r²SCAN + Landauer transport run on interface between Al- and Al2-terminated θ-CuAl2(110) slabs with 11.5 interfacial Cl atoms per nm², bottom-up layer sequence, 0° between close-packed rows (remark: this method missed its lab check on sharp joins of pure metals; an idealized interface; may not be converged; tunneling, so only an order of magnitude; a lower structure may exist) finished: specific resistance = 2260 fΩ m², mean electron reflection probability = 100 %, G/A (Landauer) = 0.0004425 ×10¹⁵ S/m²
ωB97M(2) with measured sublimation enthalpies run on reaction Rh(acac)(cod)(g) + 3/4 CH3OH(g) → Rh(s) + CH2CO(g) + 5 C2H4(g) + 7/4 CO(g), acac: acetylacetonate, cod: 1,5-cyclooctadiene (remark: the same calculation in ωB97M-V missed its lab check) finished: Δ_rH(298 K) = 4.94 eV